{"formula": "BaEu2Au2Sb2", "sg": "Immm", "xc": "DFT (PBE)", "largest atomic moment [μB]": 6.77, "magnetisation [T]": 0.75, "size of the spin polarisation at Fermi level [%]": 84, "lead of parallel spins over the best other order [meV per magnetic atom]": 4}